First-principles data

bare (0001)-oriented cobalt surface, reacted SiH2Cl2 (split into Cl2Si (on Co) and 2 × H (on Co)), coverage 1.19 per nm² by r2SCAN on r2SCAN+rVV10 geometries (remark: other products may be lower) -> work function with the adsorbate present 5.09 eV
O-precovered Ru(0001) (0.25 ML, hcp sites, 2×2), intact adsorbed BuOH, coverage 0.99 per nm² by r2SCAN on r2SCAN+rVV10 geometries -> work function with the adsorbate present 4.38 eV
bare (110)-oriented tungsten surface, reacted WCl5 (split into Cl3W (on W) and 2 × Cl (on W)), coverage 0.88 per nm² by r2SCAN on r2SCAN+rVV10 geometries (remark: other products may be lower) -> work function with the adsorbate present 5.10 eV
bare Ir(111), reacted SiH3(NMe2) (split into C2H6NSi (on Ir) and 3 × H (on Ir)), coverage 0.98 per nm² by r2SCAN on r2SCAN+rVV10 geometries (remark: other products may be lower) -> work function with the adsorbate present 4.26 eV
bare (110)-oriented molybdenum surface, adsorbed product of the step AlMe3 → AlMe2* + Me*, coverage 0.89 per nm² by r2SCAN on r2SCAN+rVV10 geometries (remark: the product may have lower forms) -> work function with the adsorbate present 4.23 eV
pristine RuAl (110) facet, intact adsorbed HNMe2, coverage 1.00 per nm² by r2SCAN on r2SCAN+rVV10 geometries -> work function with the adsorbate present 3.79 eV
bare (111)-oriented rhodium surface, adsorbed atomic N, coverage 1.01 per nm² by r2SCAN on r2SCAN+rVV10 geometries -> work function with the adsorbate present 5.23 eV
bare C54-TiSi2(001), intact adsorbed HfCp(NMe2)3, coverage 0.64 per nm² by r2SCAN on r2SCAN+rVV10 geometries (remark: the thin slab distorts; the surface is metastable, as it has a lower form; partly dissociated, with a bond stretched by over 18%) -> work function with the adsorbate present 3.35 eV
clean CoSi2(111) with the surface stacking sequence Si/Co/Si, reacted GeCl4 (split into Cl3Ge (on Co and Si) and Cl (on Co and Si)), coverage 0.91 per nm² by r2SCAN on r2SCAN+rVV10 geometries (remark: other products may be lower) -> work function with the adsorbate present 5.38 eV
clean (010) face of orthorhombic NiSi (Pnma, shortest axis b), reacted SiMe2Cl2 (split into C2H6ClSi (on Ni and Si) and Cl (on Si)), coverage 0.89 per nm² by r2SCAN on r2SCAN+rVV10 geometries (remark: the thin slab distorts; the surface is metastable, as it has a lower form; other products may be lower) -> work function with the adsorbate present 4.40 eV
pristine NiAl (110) facet, reacted Ni(CO)4 (split into C3NiO3 (on Al and Ni) and CO (on Ni)), coverage 1.08 per nm² by r2SCAN on r2SCAN+rVV10 geometries (remark: other products may be lower) -> work function with the adsorbate present 5.28 eV
bare (111)-oriented copper surface, intact adsorbed HfCl4, coverage 1.14 per nm² by r2SCAN on r2SCAN+rVV10 geometries -> work function with the adsorbate present 5.21 eV